| formula | space group | theory | mean atomic volume [Å³ per atom] |
|---|---|---|---|
| Mg2ScPt9 | R-3m | DFT-PBEsol | 17.1 |